{"formula": "clean W(100) surface", "case": "one impact of a neutral 15 eV He atom, incident along the normal, on a line that passes 1.46 Å from W at the top and 1.59 Å from W at the top, slab at 0 K, depths below the host's highest atom, negative above it", "xc": "r2SCAN molecular dynamics", "remark": "one trajectory, not a mean", "total kinetic energy of the slab atoms after 126.9 fs [eV]": 3.44, "total kinetic energy of the slab atoms after 168.9 fs [eV]": 3.14}
{"formula": "bare Si(100), with buckled dimers (p(2×2))", "case": "one impact of a neutral 25 eV Ar atom, incident along the normal, aimed at a point 0.1 Å from the highest Si atom, on a line that passes 0.10 Å from Si at the top and 1.82 Å from Si 1.4 Å below the top, slab at 0 K, depths below the host's highest atom, negative above it", "xc": "r2SCAN molecular dynamics", "remark": "one trajectory, not a mean", "total kinetic energy of the slab atoms after 57.2 fs [eV]": 13.94, "total kinetic energy of the slab atoms after 98.5 fs [eV]": 8.45, "total kinetic energy of the slab atoms after 182.1 fs [eV]": 6.38, "total kinetic energy of the slab atoms after 260.1 fs [eV]": 5.85, "total kinetic energy of the slab atoms after 323.1 fs [eV]": 5.52, "total kinetic energy of the slab atoms after 383.1 fs [eV]": 6.38}
{"formula": "bare monoclinic HfO2(-111) slab", "case": "one impact of a neutral 15 eV Ar atom, incident along the normal, on a line that passes 0.80 Å from O 1.2 Å below the top and 1.59 Å from Hf 1.2 Å below the top, slab at 0 K, depths below the host's highest atom, negative above it", "xc": "r2SCAN molecular dynamics", "remark": "the total energy wasn't well conserved; one trajectory, not a mean", "total kinetic energy of the slab atoms after 1.3 fs [eV]": 0.00, "total kinetic energy of the slab atoms after 8.9 fs [eV]": 0.00, "total kinetic energy of the slab atoms after 16.6 fs [eV]": 0.00, "total kinetic energy of the slab atoms after 24.3 fs [eV]": 0.04, "total kinetic energy of the slab atoms after 32.9 fs [eV]": 1.11, "total kinetic energy of the slab atoms after 41.6 fs [eV]": 4.56}
{"formula": "(0001) surface of graphite", "case": "one impact of a neutral 14 eV Ar atom, incident at 60° from the normal, on a line that passes 1.38 Å from C at the top and 1.31 Å from C at the top, slab at 0 K, depths below the host's highest atom, negative above it", "xc": "r2SCAN molecular dynamics", "remark": "one trajectory, not a mean", "total kinetic energy of the slab atoms after 43.9 fs [eV]": 0.98, "total kinetic energy of the slab atoms after 51.4 fs [eV]": 1.55, "total kinetic energy of the slab atoms after 70.5 fs [eV]": 1.98, "total kinetic energy of the slab atoms after 89.8 fs [eV]": 1.89, "total kinetic energy of the slab atoms after 118.5 fs [eV]": 1.63, "total kinetic energy of the slab atoms after 137.7 fs [eV]": 2.05}